Crystal	Symmetry	Method	Remark	Energy of mixing from PtZn8 and PtAg8 in the I4/mmm structure [meV/atom]
PtZn7Ag	No. 42	LDA	doubtful: it includes the strain energy of another functional's geometry	-22.98